Calculated properties

| formula | symmetry | system | theory | remark | result |
|---|---|---|---|---|---|
| Cu | Fm-3m | Ta-S pair (Ta on Cu's site and S on Cu's site), 108-site supercell, 2.46 Å apart, on lattice sites 2.53 Å apart, sharing 4 host neighbours | DFT-r2SCAN | this method missed its lab check on indium's pairs in Cu and Ag; the interaction reaches far, so further shells and periodic images may matter | E<sub>bind</sub> (> 0 attractive, < 0 repulsive) 0.286 eV |
| HZO (HfZrO<sub>4</sub>) | Pc | Sc<sub>Hf</sub>-F<sub>O</sub> pair, polar orthorhombic phase, Hf and Zr in alternate (001) planes, charge 0, on the O site with 2 Hf at 2.04 to 2.13 Å and 1 Zr at 2.17 Å, atom: F with 1 Sc at 2.15 Å, 1 Hf at 2.25 Å, 1 Zr at 2.28 Å and 4 O at 2.49 to 2.76 Å, part of the defect | DFT-r2SCAN | - | net Bader charge on F in the ground state -0.81 e |
| amorphous In-Ga-Zn-O (In:Ga:Zn = 5:1:6) | - | In atom (neighbours O at 2.15, 2.18, 2.20, 2.23 and 2.27 Å; H at 1.96 Å; nearest metal Zn at 3.01 Å; 1.96 Å from the defect) at an O vacancy holding one H (charge +1; as H on metal; the missing O was bonded to 3 In; nearest metals In at 2.1 Å, In at 2.3 Å, In at 2.5 Å, Zn at 3.4 Å and In at 3.5 Å) | HSE06 ΔSCF on r2SCAN geometries | not checked against measurements; a learned potential made the glass; without the cell's charged background, about 0.2 eV higher per unit of positive charge | In 3d core-level binding energy shift relative to the In average in the defect-free film 0.25 eV |
| the aqueous oxidation of the Ge-Si bond of GeH3-SiH3 (a cluster model of SiGe) by H2O2 with F⁻ | - | 3 further explicit waters, etchant at 1 mol/L, its parts already together, multistep oxidation | LC-ωPBE-D3(BJ)/SMD//B3LYP-D4 | this method missed its lab check; the change with temperature is unreliable; ωB97M-V's barriers for Ge and SiGe are far above those from measured etch rates | log10 of the per-bond transition state theory rate in s⁻¹ at 80 °C with 1 M preformed etchant complex -8.4 |
| clean Ge(111)-2×2 with adatoms | - | reaction Sb(CH3)3(g) → Sb(CH3)2* + CH3* (dissociative adsorption; Sb(CH3)2 goes to the Ge adatom and CH3 to the Ge rest atom) at an adatom and the nearest rest atom (bare Ge and bare Ge), 1.66 nm² cell | transition-state theory on r2SCAN+rVV10 | this method missed its lab check on barriers; a higher saddle may lie on the way; a spin crossing wasn't calculated; its electronic state is in doubt | log10(k/s⁻¹) from the adsorbed state at 300 °C 1.3; log10(k/s⁻¹) from the adsorbed state at 400 °C 3.1; log10(k/s⁻¹) from the adsorbed state at 500 °C 4.4 |
| niobium (Nb) | - | diffusion of the Sn<sub>Nb</sub>-V<sub>Nb</sub> complex, path: the lowest for long-range travel | DFT-r2SCAN | a rival form or path lies close; an unconfirmed saddle; the same calculation in PBEsol missed its lab check | lowest eigenvalue of the saddle-point elastic dipole tensor relative to the orientation-averaged ground state (positive for lattice expansion) -3.5 eV; intermediate principal value of the saddle-point elastic dipole tensor relative to the orientation-averaged ground state (positive = expansive) 1.8 eV; ΔP<sub>max</sub>, largest principal elastic dipole of the transition state after subtracting the orientation-averaged ground-state dipole (positive for dilatation of the crystal) 3.2 eV |
| α-cristobalite SiO<sub>2</sub>(101) surface with 4.9 single silanol groups per nm² | - | band of the O-H stretch of weakly hydrogen-bonded OH bonded to Si (2 modes per cell) at the reacting site after the step O-MoCl4* + SiH4 → O-MoHCl3* + SiH3Cl (earlier: MoCl5 binds at O-H and loses Cl as HCl), simulation cell of 1.6 nm² | rev-vdW-DF2 | not checked against measurements; the product may have lower forms | IR intensity per cell with the field normal to the surface 180 km/mol |
| elementary step Si<sub>3</sub>H<sub>8</sub>* → SiH<sub>3</sub>SiHSiH<sub>3</sub>* + H* on the Si termination of TaSi<sub>2</sub>(10-12) at 7.9 nm⁻² Br precoverage | - | A = 1.53 nm² | harmonic transition-state theory on RPBE//rev-vdW-DF2 | the layer has a lower arrangement that the search missed; the surface itself rearranges; the layer rearranges into a higher form than its reference, and a lower one may exist; may include a further rebuilding of the surface; only an estimate, as no saddle converged | decadic logarithm of the reactive sticking coefficient at 300 °C in the absence of blocking by the layer -31.2 |
| Al<sub>7</sub>InN<sub>8</sub> | Cm | Sr<sub>Al</sub> defect, alloy with ordered site occupancy, 2a crystallographic site with 4 adjacent nitrogen atoms, 1.91 Å away on average, μ<sub>i</sub> set to the energy per atom of each pure element | DFT-HSE06 | not checked against measurements | defect formation enthalpy with the Fermi energy at midgap 4.25 eV; favored charge state for the Fermi level at the gap center -1 e; charge-state +1 formation energy (E<sub>F</sub> at the VB maximum) 4.94 eV; charge-state 0 formation energy (E<sub>F</sub> at the VB maximum) 5.44 eV; charge-state -1 formation energy (E<sub>F</sub> at the VB maximum) 6.53 eV |
| MgZnO<sub>2</sub>:Ga (space group Pmc2₁) with Ga substituting 12.5% of Mg, [Ga_Mg] = 2.6×10²¹ cm⁻³ | - | ordered alloy supercell, periodic charge-neutral doping, pristine r2SCAN lattice constants, SOC not included | HSE06 on r2SCAN geometries | not checked against measurements | dopant scattering strength for electrons 1.88 eV from the band edge at scattering vector 0.96 Å⁻¹, as rms matrix element times cell volume 59 eV Å³ |
| isolated Sn adatom at the B-type step (triangular microfacet) on Pd(111) | - | - | transition-state theory on RPBE with PBEsol's prefactor | the same calculation in r2SCAN+rVV10 missed its lab check on barriers; the slab's magnetism may be an artefact | hop frequency per pathway for crossing the descending step at 25 °C 120 s⁻¹; hop frequency per pathway for crossing the descending step at 100 °C 13000 s⁻¹; hop frequency per pathway for crossing the descending step at 250 °C 2.8e+06 s⁻¹; hop frequency per pathway for crossing the descending step at 400 °C 5.4e+07 s⁻¹ |
| rutile tin dioxide | P4<sub>2</sub>/mnm | Pt<sub>Sn</sub> defect, charge +1, spin 1/2, about D2h symmetry, nucleus: O with 1 Pt at 2.00 Å and 2 Sn at 2.08 to 2.11 Å, 2.0 Å from the atom with the most spin, mean of 4 alike | r2SCAN on HSE06 geometries | in a test radical the isotropic part was over 25% off the all-electron value | ¹⁷O Fermi contact term -4.87 MHz; ¹⁷O anisotropic HFCC A<sub>aniso</sub> (A∥ = A<sub>iso</sub> + 2A_aniso) -7.05 MHz |
| bixbyite indium(III) oxide | - | Cr<sub>In</sub> defect, neutral defect with 3 unpaired electrons at the In(C2) site | PBEsol (partly with r2SCAN force constants) + T-matrix and Boltzmann transport | the same calculation in r2SCAN missed its lab check; leaves out scattering by the defect's spin or reorientation; sensitive to a small gap between the defect's levels | defect concentration for a 10% reduction in lattice thermal conductivity at room temperature 2.5e+20 cm^-3 |
| bare m-ZrO<sub>2</sub>(001) with adsorbed BCl<sub>3</sub> | - | molecular adsorption, coverage 0.93 nm⁻² | RPBE-D3//r2SCAN+rVV10 | not checked against measurements; the surface is metastable, as it has a lower form; at best metastable, as a reacted form is lower in r2SCAN+rVV10; a bond of the surface opens | adsorption energy E<sub>ads</sub> (negative = exothermic) -2.15 eV |
| amorphous In-Ga-Zn-O (In:Ga:Zn = 4:1:1) | - | O atom (neighbours Ga at 1.86 Å (which has 4 O), Zn at 2.02 Å (4 O), In at 2.24 Å (5 O), In at 2.43 Å (6 O); 2.14 Å from the defect) at an O vacancy (charge +2; the missing O was bonded to 2 In and 1 Ga; nearest metals In at 2.0 Å, Ga at 2.1 Å, In at 2.7 Å, Zn at 3.1 Å and Ga at 3.1 Å) | r2SCAN with half a core hole | such values missed their lab check; a learned potential made the glass | ΔE<sub>onset</sub> (O K-edge XAS, relative to the same atom without the defect) 0.10 eV; defect-induced shift of the same atom's O K-edge absorption centroid -0.47 eV |
| Si<sub>0.5</sub>Ge<sub>0.5</sub>(100) bearing OH at the Si end and H at the Ge end of each dimer, zigzagging along the dimer row | - | band of the antisymmetric N-C stretch of CH3 bonded to N (3 modes per cell) at the reacting site after the step O-H* + Hf(NMe2)4 → O-Hf(NMe2)3* + HNMe2, simulation cell of 1.2 nm² | DFT-PBEsol | one random arrangement of the alloy; the product may have lower forms | intensity-weighted centroid of the harmonic frequencies 1181 cm^-1 |
| splitting of the Ge-Ge bond by aqueous F⁻ in the Ge(OH)<sub>2</sub>F-GeH<sub>3</sub> cluster representing germanium | - | 3 additional explicit water molecules, 1 M etchant, associative mechanism | PBE0-D3(BJ)/SMD//B3LYP-D4 | this method missed its lab check | free energy of the third intermediate, with the bond cleaved and a new group attached to the centre, with respect to the isolated reactants at 25 °C 114.1 kJ/mol; relative Gibbs energy of TS4 (2 H transfers, 25 °C, separated reactants taken as zero) 121.9 kJ/mol; ΔG of the product complex vs. separated reactants (25 °C) 9.0 kJ/mol |
| the aqueous half-reaction [WOF4(H2O)]⁻ + e⁻ ⇌ [WF4(OH)2]²⁻ | - | - | PBE0-D3(BJ)/SMD//B3LYP-D4 with 12 explicit outer waters | the method's mean absolute error on like measurements is 0.19 V | standard-state reduction potential referenced to SHE -1.09 V |
| gaseous SbCl3(NHMe2) | - | name: trichloro(dimethylamine)antimony | binary-encounter-Bethe (BEB) theory on G0W0 levels//ωB97X-D3(BJ) | not checked against measurements | electron energy at which the ionization cross section peaks 68 eV |
| amorphous ternary oxide containing indium and zinc in a mole ratio of 5 to 1 | - | O atom (bonded to 2 In and 1 Zn; 3.70 Å from the defect) at interstitial H (charge -1; as a hydroxyl; nearest metals Zn at 2.5 Å, In at 2.6 Å, In at 2.9 Å, In at 2.9 Å and In at 3.0 Å) | LAK on r2SCAN geometries | such values missed their lab check; a learned potential made the glass; it may ionize in a larger cell; metals trap two of the electrons, and in HSE06 such forms are almost never as stable as charge +1 | ¹⁷O quadrupole coupling constant (C_Q) -3.88 MHz |
| aqueous [CuF4(H2O)2]⁻ | - | octahedral, triplet | ωB97M-V/SMD//B3LYP-D4 with 12 explicit outer waters | - | net IAO charge on the outer-sphere waters -0.09 e |
| fourth transition state in the aqueous cleavage of the Si-N bond of Si(NHSiH3)(NH2)2-NH2 (a cluster model of silicon nitride) by HF with H3PO4 | - | 3 further explicit waters, etchant at 1 mol/L, its parts already together, associative path; at this point: Si-O breaks and H transfer | B3LYP-D4/C-PCM | - | Si–N distance to the leaving group 1.930 Å; magnitude of the imaginary vibrational frequency 86 cm^-1 |
| an extra Rh atom in amorphous SiOₓ with x = 1.5 | - | charge +3, Fermi level at mid-gap, mean over cells' lowest sites | PBEsol on r2SCAN geometries | not checked against measurements; the glass is a bond-switching model; the glass settled further in some cells | E<sub>sol</sub> vs. bulk Rh 6.77 eV; formation energy with μ_Rh set to the energy of an isolated Rh atom 0.10 eV |
| Ru | P63/mmc | F-S pair (F off-centre on a vacant Ru site and S on Ru's site), 96-site supercell, 4.09 Å apart, on lattice sites 4.27 Å apart, sharing no host neighbours, F beside 3 Ru | DFT-r2SCAN | - | d<sub>min</sub>(S-Ru) 2.30 Å; off-centre shift of sulfur relative to its lattice site 0.52 Å |
| scandium trialuminide (Al<sub>3</sub>Sc) | Pm-3m | random distribution of Mg on the Al sublattice, 4% of Al sites, equivalent to 2.9 per 100 total lattice sites | LDA on PBEsol geometries | - | DOS at E<sub>F</sub> 0.32 states/(eV atom) |
| splitting of surface-bound SiBr<sub>2</sub>I into surface-bound SiBr<sub>2</sub> and one iodine adatom on the silicon/titanium-terminated (131) face of C54 TiSi<sub>2</sub> (a-axis shortest, c-axis longest) | - | - | r2SCAN+rVV10//rev-vdW-DF2 | the same calculation in rev-vdW-DF2 missed its lab check; a reactant or product has no intact minimum | forward barrier E<sub>a</sub>,fwd, referenced to the adsorbed reactant 0.04 eV |
| extra iridium atom in amorphous SiO<sub>2</sub> with an OH content of one group per six Si atoms | - | net charge +1, Fermi energy at midgap, cell average over ground-state sites | PBEsol on r2SCAN geometries | not checked against measurements; the glass is a bond-switching model; the glass settled further in some cells | E<sub>sol</sub> vs. bulk Ir 5.08 eV; formation energy with μ_Ir set to the energy of an isolated Ir atom -3.29 eV |
| short-circuited TiN(111)/Al<sub>0.67</sub>Sc<sub>0.33</sub>N(0001)/TiN(111) capacitor with a wurtzite film and Ti-terminated electrodes | - | 8 cation planes thick, ordered alloy with zigzag chains of the rarer cation, rock-salt TiN strained to fit the film, abrupt single-domain model, with Pt in place of the metal of the electrode's first plane at its top interface, polarized away from the top interface, planes counted from the interface that the polarization points away from | r2SCAN+rVV10 | not checked against measurements; the electrode is strained by up to 5.6%; an electrode reconstructed | out-of-plane polar off-centering of cations relative to anions in cation plane 1 0.47 Å; out-of-plane polar off-centering of cations relative to anions in cation plane 2 0.51 Å; out-of-plane polar off-centering of cations relative to anions in cation plane 3 0.50 Å; out-of-plane polar off-centering of cations relative to anions in cation plane 4 0.51 Å; out-of-plane polar off-centering of cations relative to anions in cation plane 5 0.51 Å; out-of-plane polar off-centering of cations relative to anions in cation plane 6 0.51 Å |
| NH<sub>2</sub> on AlN(0001) where each top Al atom carries either OH (three in four) or H<sub>2</sub>O (one in four) | - | molecular adsorption, coverage 1.00 nm⁻² | r2SCAN+rVV10 | the slab has an unscreened polarization field; the surface is metastable, as it has a lower form | energy cost of deforming the surface to its adsorbed geometry 0.74 eV; adsorbate distortion energy 0.05 eV; interaction energy between the distorted adsorbate and distorted surface -1.28 eV; E<sub>c</sub>^nl contribution to E<sub>ads</sub> -0.11 eV; ΔZPE of adsorption 0.14 eV; harmonic wavenumber of the highest-frequency adsorbate mode 3556 cm^-1 |
| gas-phase dissociative electron attachment e⁻ + Nb(O)HEt2 → NbHEt2 + O⁻ | - | - | ωB97M-V//ωB97X-D3(BJ) | not checked against measurements; unsure, as CCSD(T) disagrees | thermochemical threshold at 0 K 6.17 eV |
| reaction Al(N(CH3)2)2(MeCp)* → Al(N(CH3)2)2* + (MeCp)* on Al-terminated D023-ZrAl3(110) | - | - | harmonic transition-state theory on RPBE//rev-vdW-DF2 | - | log10 of the rate constant of the forward reaction in s⁻¹ at 200 °C 9.0; log10 of the rate constant of the forward reaction in s⁻¹ at 300 °C 9.6; log10 of the rate constant of the forward reaction in s⁻¹ at 400 °C 10.1; log10 k<sub>b</sub> (s⁻¹ per site, unit coverages) at 300 °C 1.8; base-10 logarithm of the reactive sticking coefficient at 300 °C -3.6 |
| trimolybdenum silicide (Mo<sub>3</sub>Si) | Pm-3n | N at a vacancy trap on the Si sublattice, N coordinated to 4 Mo, one Mo atom shifted from its own site onto the Si sublattice, vacancy formation energy included, N referenced to N<sub>2</sub> gas and removed Si to elemental Si | PBEsol on rescaled r2SCAN geometries | not checked against measurements | solution energy without ZPE correction 3.88 eV; energy of solution corrected for zero-point vibrations using r2SCAN frequencies 3.90 eV |